Q: What does DFT-LDA give for hexagonal Zr₂SeTe₃ in P6̄m2, No. 187 (P3m1 order with 15% unlike pairs) (remark: doubtful: it includes the strain energy of another functional's geometry)?
A: The energy relative to the P3m1 ordering with 20% unlike pairs is 12.87 meV/atom.

Q: What does HSEsol give for hexagonal W₂SeTe₃ in P6̄m2, No. 187 (P3m1 order with 15% unlike pairs) (remark: doubtful: it includes the strain energy of another functional's geometry)?
A: The energy relative to the P3m1 ordering with 20% unlike pairs is 2.290 meV/atom.